| Compound | Case | Method | Peak restoring force on O [eV/Å] | Upward displacement of the O atom at maximum force [Å] | Zenith angle of the direction of travel as the ejected O clears the surface [°] | Lateral kinetic energy of the O atom as it clears the surface [eV] | Slab KE as O clears the surface [eV] | Displacement of the most displaced slab atom as the oxygen atom clears the surface [Å] |
|---|---|---|---|---|---|---|---|---|
| initially bare TiN(100), with N replaced by 2 O at 2.8 per nm² | recoil ejection of O from the surface, individual trajectory of oxygen recoiling perpendicularly outward from the very top of the slab, initial kinetic energy 8.519 eV, 1 O–Ti bond to the surface, 0 K, 0.71 nm² cell | r2SCAN molecular dynamics | 6.79 | 0.44 | 1 | 0.00 | 0.12 | 0.38 |
| bare Al₂O₃(0001) in the α phase | recoil ejection of O from the surface, 15.08 eV recoil of an O lying 0.14 Å below the topmost atom (3 O-Al bonds to the surface) at 50° to the outward normal, random open azimuth, 1.37 nm² supercell, 0 K, one trajectory | r2SCAN molecular dynamics | 2.23 | 1.03 | 34 | 0.84 | 1.37 | 0.99 |
| rearranged form of fluorinated wurtzite ZnO(10-10), with F | recoil ejection of O from the surface, kick 25° from the outward normal at a random open azimuth to the O atom, which has 3 O-Zn bonds to the surface and lies 1.73 Å below the highest atom, 1.34 nm² cell at 0 K, one trajectory after a recoil of 7.681 eV | r2SCAN molecular dynamics | 4.75 | 1.13 | 53 | 0.46 | 0.37 | 0.40 |
| fluorinated bixbyite Y₂O₃(111) with 3.1 bridging F per nm² | recoil ejection of O from the surface, 1.94 nm² slab at 0 K, O launched at 10.79 eV along the outward normal from 0.55 Å below the top atom, 3 bonds to substrate Y, single run | r2SCAN molecular dynamics | 4.82 | 1.25 | 20 | 0.17 | 0.36 | 0.26 |
| initially adsorbate-free W(110) slab with O added at an areal density of 10.6 nm⁻² | recoil ejection of O from the surface, individual trajectory of oxygen recoiling perpendicularly outward from the very top of the slab, initial kinetic energy 7.486 eV, 3 O–W bonds to the surface, 0 K, 0.85 nm² cell | r2SCAN molecular dynamics | 5.80 | 0.71 | 10 | 0.01 | 0.13 | 0.12 |